First-principles data

We ran PBEsol on orthorhombic LaRu$_{4}$Si$_{4}$Y in Cmmm and found that its mean bond length at the Y site for 18-fold coordination is 3.239 angstrom.